| Formula | Space group | Method | Lowest optical phonon at the zone centre (negative if imaginary) [cm⁻¹] |
|---|---|---|---|
| magnesium gallium arsenide MgGa2As2 | Cmmm | PET-OMAD-S (machine-learned potential) | -120.0 |